| formula | space group | functional | remark | result |
|---|---|---|---|---|
| (01-12)-oriented MgBaO2 surface | P3_121 | HSE06, as a correction to r2SCAN | - | ionization energy (HSE06) 5.88 eV; EA (HSE06) 1.17 eV |
| TaY gate on a-Al2O3 | - | r²SCAN | a learned potential made the glass | workfunction of the detached gate metal 2.93 eV; unrelaxed work of separation 3.20 J m⁻² |
| interface of In0.5625Al0.4375As0.3125P0.6875 with InxAl1−xAs (x = 0.75) on a (001) InP substrate | - | HSE06+SOC | - | CBO (In0.75Al0.25As relative to In0.5625Al0.4375As0.3125P0.6875) -0.549 eV; VBO (In0.5625Al0.4375As0.3125P0.6875 relative to In0.75Al0.25As) -0.373 eV; calculated energy gap of In0.5625Al0.4375As0.3125P0.6875 1.80 eV; calculated energy gap of In0.75Al0.25As 0.878 eV |
| CsCl-type HoHg(110)/cubic CoSi2(110), fit 2 | - | r2SCAN+rVV10 | - | work of separation per unit area 2.84 J m⁻²; shortest nearest-neighbor distance across the interface 2.68 angstrom; Φ(HoHg) − Φ(CoSi2) -1.23 eV |
| hexagonal Pt2Ge(10-10)/monoclinic MgV2O6(001) | - | r2SCAN+rVV10 | this method failed a lab check: work of separation | work of separation per unit area 0.643 J m⁻² |
| P-43m Cu3TaSe4(100) on F-43m InP(100), fit 2 | - | r2SCAN+rVV10 with HSE06 band edges | - | VBO (Cu3TaSe4 relative to InP) -1.09 eV; CBO (Cu3TaSe4 relative to InP) -0.0778 eV |
| GaP/GaAs0.1875P0.625Sb0.1875 on AlAs0.4375P0.5625(001) | - | HSE06+SOC | - | CBO (GaAs0.1875P0.625Sb0.1875 relative to GaP) 0.171 eV; VBO (GaP relative to GaAs0.1875P0.625Sb0.1875) -0.432 eV; calculated energy gap of GaP 1.88 eV; calculated energy gap of GaAs0.1875P0.625Sb0.1875 1.62 eV |
| rhombohedral RbLaSe2(10-11) grown on trigonal Pr2O3(0001), fit 3 | - | r2SCAN+rVV10 with HSE06 band edges | 4f levels left out | VBO (RbLaSe2 relative to Pr2O3) 1.56 eV; CBO (RbLaSe2 relative to Pr2O3) -0.769 eV |